Compound, Case, Functional, Length of its I-Si bond to the surface (before the kick) [Å], Bader charge of the kicked I (before the kick) [e]
"Si(111), with one H on each top Si atom, then modified (H replaced by I: 5.2 per nm²)", "recoil ejection of I from the surface, kick along the outward normal to the I atom, which has 1 I-Si bond to the surface and is outermost, 1.15 nm² cell at 0 K", r2SCAN, 2.46, -0.50